Within ωB97M-V//r2SCAN+rVV10, N2H4 adsorbed on bare bixbyite Y2O3(111) (coverage 0.52 per nm², intact) is found to have an adsorption energy (negative if bound) of -1.54 eV.